Simulation summary

BaCa₃Ti₄O₁₂ (space group No. 229); DFT (PBE) (remark: doubtful); directional harmonic mean hole mass ⟨1/mh*⟩⁻¹ 1.155 m_0
SnSi₅Ge₅C (space group No. 8); mBJ; directional harmonic mean hole mass ⟨1/mh*⟩⁻¹ 0.186 m_0
KO₃Cl phase II; DFT (PBEsol) (remark: doubtful: two programs disagree under PBEsol); directional harmonic mean hole mass ⟨1/mh*⟩⁻¹ 2.457 m_0
CdZn₃Se₂Te₂ (space group No. 35); PBE+D3; directional harmonic mean hole mass ⟨1/mh*⟩⁻¹ 0.189 m_0
Ca2ScVO6 (space group I4/m); DFT (PBE) (remark: doubtful); directional harmonic mean hole mass ⟨1/mh*⟩⁻¹ 2.241 m_0
SnGeS2 (space group Pmc21), sheet, 1 layer; DFT-LDA (remark: doubtful); directional harmonic mean hole mass ⟨1/mh*⟩⁻¹ 0.806 m_0
BaPbHfZrO₆ (space group No. 47); DFT (PBE) (remark: doubtful); directional harmonic mean hole mass ⟨1/mh*⟩⁻¹ 1.661 m_0
NaLiH₂ (space group No. 123); DFT (PBE); directional harmonic mean hole mass ⟨1/mh*⟩⁻¹ 0.701 m_0; highest zone-center phonon frequency of the computed cell 1008 cm^-1; ΔE_mix vs. Fm3̄m NaH and Fm3̄m LiH 66.96 meV atom⁻¹
HfPbGeSiO₈ (space group No. 2); DFT-LDA; directional harmonic mean hole mass ⟨1/mh*⟩⁻¹ 1.614 m_0; ΔE_mix vs. C2/m Hf₂GeSiO₈ and C2/m Pb₂GeSiO₈ 6.135 meV atom⁻¹
Sc₉Al₂InN₁₂ (space group No. 12); DFT (PBE); directional harmonic mean hole mass ⟨1/mh*⟩⁻¹ 0.576 m_0
Mg₄Cd₃O₇ (space group No. 12); DFT (r2SCAN); directional harmonic mean hole mass ⟨1/mh*⟩⁻¹ 1.243 m_0
aluminium trifluoride (space group No. 221); DFT (PBE) (remark: doubtful); directional harmonic mean hole mass ⟨1/mh*⟩⁻¹ 2.304 m_0
InGaSc2O6 (space group R3); DFT (PBE) (remark: doubtful); directional harmonic mean hole mass ⟨1/mh*⟩⁻¹ 1.439 m_0
ScInN₂ (space group No. 166); DFT (PBE); directional harmonic mean hole mass ⟨1/mh*⟩⁻¹ 0.426 m_0; G_Hill 100.5 GPa; VRH-averaged elastic modulus E 253.8 GPa; elastic stiffness constant C11 356.8 GPa; elastic stiffness constant C12 103.3 GPa
Sn₂S₃Se (space group No. 8); GLLB-SC (remark: doubtful); directional harmonic mean hole mass ⟨1/mh*⟩⁻¹ 0.794 m_0
InGaSe₂ (space group No. 160), two-dimensional crystal, 1 layer; optB88-vdW; directional harmonic mean hole mass ⟨1/mh*⟩⁻¹ 3.041 m_0
Li4C2PN3 (space group Amm2); DFT (PBEsol) (remark: doubtful); directional harmonic mean hole mass ⟨1/mh*⟩⁻¹ 0.654 m_0
Bi₂O₂IBr (space group No. 31); DFT (PBEsol); directional harmonic mean hole mass ⟨1/mh*⟩⁻¹ 1.494 m_0; G_Hill 16.97 GPa; VRH-averaged elastic modulus E 43.60 GPa; highest zone-center phonon frequency of the computed cell 476.5 cm^-1; ΔE_mix vs. Pnma BiOBr and Pnma BiOI 11.67 meV atom⁻¹; Poisson's ratio (Voigt–Reuss–Hill average) 0.285
InGaAl₄N₆ (space group No. 6); DFT-LDA (remark: doubtful); directional harmonic mean hole mass ⟨1/mh*⟩⁻¹ 0.702 m_0
GeSb₂Se₂Te₂ (space group No. 160), two-dimensional crystal, 1 layer; WC; directional harmonic mean hole mass ⟨1/mh*⟩⁻¹ 1.645 m_0
In₄Te₂SeS (space group No. 6), two-dimensional crystal, 2 layers; DFT-LDA; directional harmonic mean hole mass ⟨1/mh*⟩⁻¹ 1.524 m_0
AgCu₃O₂ (space group No. 64); DFT (PBEsol); directional harmonic mean hole mass ⟨1/mh*⟩⁻¹ 0.370 m_0
CsKMg₂F₆ (space group No. 225); DFT (PBEsol); directional harmonic mean hole mass ⟨1/mh*⟩⁻¹ 1.134 m_0; G_Hill 44.21 GPa; VRH-averaged elastic modulus E 110.2 GPa; highest zone-center phonon frequency of the computed cell 434.7 cm^-1; ΔE_mix vs. Pm3̄m KMgF₃ and Pm3̄m CsMgF₃ 13.75 meV atom⁻¹; Poisson's ratio (Voigt–Reuss–Hill average) 0.247
Ge2SeTe (space group Cm); DFT (r2SCAN) (remark: doubtful); directional harmonic mean hole mass ⟨1/mh*⟩⁻¹ 0.223 m_0
Mg₂InGa₃O₈ (space group No. 166); PBE+D3 (remark: doubtful); directional harmonic mean hole mass ⟨1/mh*⟩⁻¹ 1.567 m_0
GaS (space group P-6m2), sheet, 1 layer; GLLB-SC; directional harmonic mean hole mass ⟨1/mh*⟩⁻¹ 3.513 m_0
WMoSe4 (space group Pmma); DFT-LDA; directional harmonic mean hole mass ⟨1/mh*⟩⁻¹ 0.857 m_0
InGa₂Al₃P₆ (space group No. 1); DFT (PBE); directional harmonic mean hole mass ⟨1/mh*⟩⁻¹ 0.279 m_0
BiSbSe₂Te (space group No. 12), two-dimensional crystal, 2 layers; vdW-DF-cx; directional harmonic mean hole mass ⟨1/mh*⟩⁻¹ 0.311 m_0
MoSSe, two-dimensional crystal; DFT (r2SCAN) (remark: doubtful); directional harmonic mean hole mass ⟨1/mh*⟩⁻¹ 0.571 m_0
SrCdF₄ (space group No. 123); DFT (PBEsol) (remark: doubtful); directional harmonic mean hole mass ⟨1/mh*⟩⁻¹ 1.935 m_0
Sc₃AlGaN₅ (space group No. 63); DFT (r2SCAN); directional harmonic mean hole mass ⟨1/mh*⟩⁻¹ 0.349 m_0; ΔE_mix vs. I4/mmm Sc₃Ga₂N₅ and I4/mmm Sc₃Al₂N₅ -0.552 meV atom⁻¹